- HfCs2Cl4F2 [C2/m]: HSE06 calculated band gap 5.8 eV
- tetragonal Mn2Gd2BaO7 [P4_2/mnm]: HSE06 calculated band gap 0.0 eV
- CeBiPuO2 [I4mm]: HSE06 calculated band gap 0.0 eV
- Y3Sc2Mg2 [Cmmm]: r2SCAN calculated band gap 0.0 eV
- InAl2B28 (indium aluminum boride) [P1]: HSE06 calculated band gap 0.0 eV
- Rb3Mo10O30 (rubidium molybdenum oxide) [C2/m]: HSE06 calculated band gap 0.0 eV
- Cs2KAs [P63/mmc]: HSE06 calculated band gap 0.7 eV
- AlSiP3 [Pnma]: HSE06 calculated band gap 0.9 eV
- K3NaOsO6 [R-3c]: r2SCAN calculated band gap 1.7 eV
- PtBa4SeBr2 [P2/m]: r²SCAN+rVV10 calculated band gap 0.0 eV
- MnTiN2 (manganese titanium nitride) [Pnma]: HSE06 calculated band gap 0.0 eV
- KGdMgTe3 (potassium gadolinium magnesium telluride) [Cmcm]: r²SCAN+rVV10 calculated band gap 2.0 eV
- Ga2Ge2O7 [P2_1/c]: HSE06 calculated band gap 4.5 eV
- BaEuCu2Sb2 [P-3m1]: HSE06 calculated band gap 0.0 eV
- C6H14N2O9 [C2/c]: HSE06 calculated band gap 5.1 eV
- Ag2Sn3Te4 (silver tin telluride) [C2/m]: HSE06 calculated band gap 0.4 eV
- MnZrO4 [P2/c]: r²SCAN+U calculated band gap 1.9 eV
- SrCu3Cr4O12 (strontium copper chromium oxide) [Im-3]: HSE06 calculated band gap 0.0 eV
- PbPa2NpO8 (lead protactinium neptunium oxide) [I-4m2]: HSE06 calculated band gap 1.9 eV
- C16H13N3O5S [P-1]: HSE06 calculated band gap 3.2 eV
- BaP (barium phosphide) [C2/m]: HSE06 calculated band gap 0.4 eV
- Ca2UMoO6 [R3]: r²SCAN+U calculated band gap 2.4 eV
- RbKSrCl4 (rubidium potassium strontium chloride) [I4mm]: HSE06 calculated band gap 5.9 eV
- K3CeNb2O8 (potassium cerium niobium oxide) [P-3m1]: HSE06 calculated band gap 3.3 eV
- Mg-Ag-Zn compound Mg5Ag5Zn2 [R-3m]: r2SCAN calculated band gap 0.0 eV
- CoV3S8 (cobalt vanadium sulfide) [P6_3mc]: HSE06 calculated band gap 0.0 eV
- ZrTi2Nb6 [C2/m]: r2SCAN calculated band gap 0.0 eV
- C12H12N2O3 [P-1]: HSE06 calculated band gap 2.6 eV
- CsRuAgH6 (cesium ruthenium silver hydride) [Cm]: HSE06 calculated band gap 2.1 eV
- Ba2HOI [C2/m]: HSE06 calculated band gap 4.1 eV
- MnIrO6 (manganese iridium oxide) [C2]: r²SCAN+rVV10 calculated band gap 0.2 eV
- PuCdBiSb (plutonium cadmium bismuth antimonide) [Pmmm]: HSE06 calculated band gap 0.0 eV